DFT results

MS0 run on Heusler FeCo2Ge (space group Fm-3m, no. 225), +1.6% uniaxial strain along [111] finished: near-Fermi-level density of states (DOS, window half-width ≈ 0.2 eV) = 0.234 states/eV per atom, average band velocity magnitude at EF = 6.809 10⁵ m/s, near-EF spin polarization = 35.09 %, max. atomic spin moment ms = 3.049 Bohr magnetons, energy difference ΔE with respect to the unstrained lattice = 2.892 meV atom⁻¹, applied uniaxial stress (σ > 0 for tension) = 4.958 GPa
GGA-PBEsol run on Ta3W4Mo (space group Pmm2, no. 25) finished: near-Fermi-level density of states (DOS, window half-width ≈ 0.2 eV) = 0.804 states/eV per atom, Voigt–Reuss–Hill shear modulus = 91.59 GPa, Hill-averaged Young's modulus = 246.5 GPa, Hill-averaged Poisson ratio = 0.345, aggregate compressional wave velocity VP = 4.751 km s⁻¹, polycrystalline shear wave velocity = 2.308 km s⁻¹
HSE run on Ir3PtAl4 (space group Pmmm, no. 47) finished: near-Fermi-level density of states (DOS, window half-width ≈ 0.2 eV) = 0.175 states/eV per atom
GGA-PBEsol run on InGa2 (space group R-3m, no. 166) finished: near-Fermi-level density of states (DOS, window half-width ≈ 0.2 eV) = 0.388 states/eV per atom, average band velocity magnitude at EF = 10.94 10⁵ m/s, ħω_p (directional average) = 7.933 eV, Drude ħω_p (ab-plane component) = 7.329 eV, c-axis unscreened plasma energy = 9.021 eV, direction-averaged resistivity scaling figure of merit (ρ0λ) = 9.988 10⁻¹⁶ Ω m²